First-principles data

r2SCAN+rVV10 gives the etch step (*O)3Si(CH3) + HF(g) + NH3(g) → (*O)2SiF(CH3) + *OH + NH3(g) (HF breaking the Si-O back bond, with NH3 as the proton's relay) on amorphous SiO2 with 4.1 × 10¹⁴ Si-CH3 groups/cm² (scission of the 1.66 Å bond at the Si with starting bonds Si-O 1.61, 1.64, 1.66 Å and Si-C 1.84 Å, in-plane cell area 1.45 nm²) (remark: this method missed its lab check on barriers; a better way to the gas may need less; may include the release of crowding strain; one patch of a glass that a learned potential made; one site of one small amorphous model) a ΔE_overall (maximum of later-state minus earlier-state energy, incl. desorption) of 0.77 eV.
HSE06-D3(BJ)//r2SCAN+rVV10 predicts that the etch step *HfCl2 + *O + HF(g) + HF(g) → *HfCl2-F + *O-H + HF(g) (HF splitting its H-F bond over HfCl2 and O, with a second HF as the proton's relay) on chlorinated monoclinic HfO2(-111), with 2.3 terminal Cl and 6.9 bridging Cl per nm² (at a site where one Hf atom starts bonded to O at 1.98, O at 2.03, O at 2.06, O at 2.17, O at 2.31, Cl at 2.42, Cl at 2.73 Å, 1.31 nm² cell) (remark: not checked against measurements; a better way to the gas may need less; a higher saddle may lie on the way; includes the strain of a crowded layer) has a max_(i<j) (E_j − E_i) along the reaction path, including desorption of 1.54 eV.
rev-vdW-DF2 predicts that inward H diffusion at Ru(0001) (starting at the energetically preferred surface site and ending at the preferred site in the first 2.15 Å below the surface, 1.7 H atoms/nm²) has an overall activation energy (no ZPE) of 1.08 eV, a zero-point energy correction to the barrier of 0.01 eV and a pre-exponential factor k_0 of the rate coefficient at 300 °C of 8.8e+12 s⁻¹.
rev-vdW-DF2//r2SCAN+rVV10 predicts that the etch step (*Si)SiCl3 + HCl(g) → *SiH + SiCl4(g) (HCl breaking the last Si-Si back bond; once the site has reacted with 2 HCl) on Si(100)-(2×1), with one H on each dimer atom (1.18 nm² cell) (remark: r2SCAN+rVV10 missed its lab check on barriers; a lower path may exist; includes a rearrangement after desorption; other bonds change too) has a max_(i<j) (E_j − E_i) along the reaction path, including desorption of 2.07 eV.